crystal	case	method	remark	vertical (+1 → 0) level relative to the valence band maximum of 4H-SiC [eV]	Franck-Condon relaxation energy in charge state 0 after the vertical transition from +1 [eV]	vertical (0 → +1) level relative to the valence band maximum of 4H-SiC [eV]	Franck-Condon relaxation energy in charge state +1 after the vertical transition from 0 [eV]	mass-weighted displacement ΔQ between charge states +1 and 0 [amu^½ Å]
Si vacancy near the interface of a SiO2 layer on 4H-SiC(11-20)	2.3 Å into the 4H-SiC from interface 1, at a site bonded to 4 C	HSE06	one site in one model; the defect moves or rebonds away from this site; its rebonding leaves an atom further out short of a bond; a broken-symmetry spin state; this method missed its lab check	2.80	0.94	1.23	0.63	4.0